First-principles data

With PW91, we obtain for a 2D sheet of WSeTe (parallel-stacked bilayer, Te on top of Se) (remark: doubtful) an electron affinity (EA) of 4.4 eV.

Calculations on a 2D sheet of CdBr2 (parallel-stacked bilayer, Br on top of Br) with LDA yield an electron affinity (EA) of 4.2 eV.

With PBE+D3, we obtain for a 2D sheet of BiSbSTe2 (double layer, interlayer rotation 180°, Te–Te eclipsed across the interface) (remark: doubtful) an electron affinity (EA) of 4.3 eV.

Calculations on a 2D sheet of Bi2Se2Te (double layer, interlayer rotation 180°, Se–Se eclipsed across the interface) with vdW-DF-cx yield an electron affinity (EA) of 4.8 eV.

Calculations on a 2D sheet of Bi2SSe2 (parallel-stacked bilayer, Se on top of Bi) with r2SCAN+rVV10 yield an electron affinity (EA) of 5.0 eV.

With HSE06@PBE, we obtain for a 2D sheet of InSbSeTe2 (bilayer, one layer rotated by 180°, Te directly above Se) (remark: doubtful) an electron affinity (EA) of 5.0 eV.

Calculations on a sheet of Al2TeSe (two layers, parallel, Se over Al) with HSE06@PBE (remark: doubtful) yield an electron affinity (EA) of 3.5 eV.

With PBE+D3(BJ), we obtain for a 2D sheet of ordered In0.5Ga0.5Te (two monolayers stacked with a 180° twist, tellurium over hollow sites) (remark: doubtful) an electron affinity (EA) of 4.2 eV.

Calculations on a 2D sheet of InSe (two monolayers stacked with a 180° twist, selenium over hollow sites) with HSEsol yield an electron affinity (EA) of 4.5 eV.

With PBE+D3, we obtain for a 2D sheet of AsSbSe2Te (parallel-stacked bilayer, Se on top of As) (remark: doubtful) an electron affinity (EA) of 4.6 eV.

With PBE+D3(BJ), we obtain for a 2D sheet of ordered In0.5Ga0.5S (two monolayers stacked with a 180° twist, sulfur over hollow sites) (remark: doubtful) an electron affinity (EA) of 4.9 eV.

With LDA, we obtain for a 2D sheet of GaSe (parallel-stacked bilayer, Se on top of Se) an electron affinity (EA) of 4.0 eV.